DFT results

Task: estimate the r²SCAN result for a neutral Te-on-Sb antisite in cubic Li₃SbTe₄ in No. 215 (pure-element reservoirs, 32-atom supercell) (remark: doubtful: it includes the strain energy of another functional's geometry).
Answer: energy of formation 1.3 eV

Task: estimate the r²SCAN result for a neutral missing In atom (site 1 of 5) in monoclinic ordered InP₀.₂As₀.₈ in No. 8 (pure-element reservoirs, 30-atom supercell) (remark: doubtful).
Answer: energy of formation 3.8 eV

Task: estimate the GGA-PBE result for a neutral In interstitial in orthorhombic AgInSeTe in No. 24 (pure-element reservoirs, 32-atom supercell) (remark: doubtful).
Answer: energy of formation 1.2 eV

Task: estimate the PBE+D3(BJ) result for a neutral Sb interstitial in BiSb3Te6 in Cm (30-atom cell, from the pure elements).
Answer: energy of formation 1.5 eV

Task: estimate the MACE-MPA-0 (machine-learned potential) result for a neutral missing Ta atom in perovskite KTaO₃ (pure-element reservoirs, 40-atom supercell).
Answer: energy of formation 17.3 eV

Task: estimate the SevenNet-l3i5 (machine-learned potential) result for a neutral Nb vacancy in Ta3Nb2C5 in R-3m (40-atom cell, from the pure elements).
Answer: energy of formation 3.9 eV

Task: estimate the PBE+D3(BJ) result for a neutral missing Br atom in tetragonal CuAgBr₂ in No. 115 (pure-element reservoirs, 32-atom supercell) (remark: doubtful: it includes the strain energy of another functional's geometry).
Answer: energy of formation 1.8 eV

Task: estimate the DFT-LDA result for neutral interstitial F in tetragonal GaAs in No. 119 (biaxially strained by +1% in the (001) plane, supercell of 32 atoms, arsenic-rich) (remark: doubtful: it includes the strain energy of another functional's geometry).
Answer: energy of formation -1.4 eV

Task: estimate the GGA-PBEsol result for a neutral Al vacancy in MgCuAl2 in Cmcm (32-atom cell, from the pure elements).
Answer: energy of formation 1.7 eV

Task: estimate the GGA-PBE result for neutral interstitial O in AlB2-type TiB₂ in No. 191 (B-rich environment, 24 atoms per supercell) (remark: doubtful: it includes the strain energy of another functional's geometry).
Answer: energy of formation 2.9 eV

Task: estimate the DFT-LDA result for a neutral missing As atom (site 1 of 2) in monoclinic ordered GaP₀.₄As₀.₆ in No. 8 (pure-element reservoirs, 30-atom supercell) (remark: doubtful: it includes the strain energy of another functional's geometry).
Answer: energy of formation 3.5 eV

Task: estimate the DFT-LDA result for a neutral Sc-on-Mg antisite in cubic MgSc₂S₄ in No. 227 (pure-element reservoirs, 28-atom supercell) (remark: doubtful: the cell isn't fully relaxed).
Answer: energy of formation -0.7 eV

Task: estimate the GGA-PBEsol result for a neutral Pt-on-Fe antisite in tetragonal FeCo₂PtNi₄ in No. 115 (pure-element reservoirs, 32-atom supercell).
Answer: energy of formation 0.0 eV

Task: estimate the GGA-PBEsol result for a neutral missing Al atom in trigonal Zr₄Al₂CN in No. 164 (pure-element reservoirs, 32-atom supercell).
Answer: energy of formation 2.9 eV

Q: What does rev-vdW-DF2 give for a neutral I-on-Mo antisite in hexagonal MoAsI in No. 186 (pure-element reservoirs, 24-atom supercell)?
A: The energy of formation is 2.1 eV.

Q: What does PBE+D3(BJ) give for neutral interstitial F in rhombohedral GaS in No. 166 (biaxially strained by +2.4% in the (0001) plane, supercell of 64 atoms, sulfur-rich) (remark: doubtful)?
A: The energy of formation is -2.2 eV.

Task: estimate the GGA-PBE result for a neutral W vacancy in WO3 in P4/mmm (under -1% of biaxial strain in the (001) plane, 32-atom cell, W-rich) (remark: doubtful: it includes the strain energy of another functional's geometry).
Answer: energy of formation 16.3 eV

Q: What does PET-OMat-S+D3(BJ) (machine-learned potential) give for a neutral missing Se atom (3-fold site) in a sheet of ordered Sb₂S₀.₅SeTe₁.₅ (pure-element reservoirs, 20-atom supercell)?
A: The energy of formation is 1.3 eV.

Task: estimate the r²SCAN result for a neutral missing Si atom (site 8 of 8) in trigonal GeSi₂ in No. 156 (Ge-rich environment, 36 atoms per supercell) (remark: doubtful: it includes the strain energy of another functional's geometry).
Answer: energy of formation 3.7 eV

Task: estimate the r²SCAN+D3(BJ) result for neutral interstitial Li in trigonal GaAl₂PAs₂ in No. 156 (pure-element reservoirs, 24-atom supercell) (remark: doubtful: it includes the strain energy of another functional's geometry).
Answer: energy of formation 0.5 eV

Task: estimate the GGA-PBE result for a neutral missing Ge atom in orthorhombic MgGeCS in No. 25 (pure-element reservoirs, 32-atom supercell) (remark: doubtful: it includes the strain energy of another functional's geometry).
Answer: energy of formation 4.8 eV

Task: estimate the GGA-PBE result for a neutral missing In atom (4-fold site) in cubic In₃Te₄ in No. 227 (In-rich environment, 28 atoms per supercell) (remark: doubtful: it includes the strain energy of another functional's geometry).
Answer: energy of formation -0.2 eV

Q: What does r²SCAN give for a neutral Sb interstitial in hexagonal BaPtSb in No. 187 (pure-element reservoirs, 24-atom supercell)?
A: The energy of formation is 1.5 eV.

Task: estimate the GGA-PBE result for a neutral Al-on-Sb antisite in tetragonal Al₃As₂Sb in No. 119 (pure-element reservoirs, 54-atom supercell) (remark: doubtful).
Answer: energy of formation 2.1 eV